First-principles data

crystal; functional; remark; total dielectric constant (electronic + ionic)
amorphous Ti50Ge41Ta9 oxide; r²SCAN; a learned potential made the glass; 14.9
a-Hf₁₈.₆Al₁₄.₅Si₄.₁O₅₄.₇N₈.₂; r²SCAN; a learned potential made the glass; 14.4
a-B₂₈.₈Mg₉.₁Zr₃.₃O₅₈.₈; r²SCAN; a learned potential made the glass; 6.18
a-Si₃₅.₆O₅₀.₉N₁₃.₅; r²SCAN; a learned potential made the glass; 4.49
a-La₁₁.₃Zr₂.₅Te₂₁.₅O₆₄.₈; r²SCAN; a learned potential made the glass; 18.7
a-Hf₂₀.₅Al₅.₅Zr₅.₅Si₂.₇O₆₅.₈; r²SCAN; a learned potential made the glass; 17.0
a-Si₂₆.₅Zr₇.₆La₆O₂₄.₅N₃₅.₃; r²SCAN; a learned potential made the glass; 14.1
a-Zr₁₇.₃Ta₇.₇Ti₇.₁O₆₇.₉; r²SCAN; a learned potential made the glass; 23.4
amorphous Ti61Zr39 oxide; r²SCAN; a learned potential made the glass; 28.9
a-GaGeSe₂; r²SCAN; a learned potential made the glass; 15.0
a-Al₄₁.₃O₅₂.₃N₆.₅; r²SCAN; a learned potential made the glass; 8.97
amorphous silicon lithium zinc oxide (Li/(Si+Li+Zn) = 0.26, Zn/(Si+Li+Zn) = 0.05); r²SCAN; a learned potential made the glass; 5.29
a-Ge₁₂.₈Ti₁₁.₉Nb₇.₄O₆₇.₉; r²SCAN; a learned potential made the glass; 15.4
a-In₂₉.₈Mg₁₂.₈O₅₇.₄; r²SCAN; a learned potential made the glass; 14.3
a-Si₂₈.₈Li₉.₁O₆₂.₁; r²SCAN; a learned potential made the glass; 4.99
a-Si₂₄.₇Al₁₃.₃O₄₇.₁N₁₄.₉; r²SCAN; a learned potential made the glass; 6.65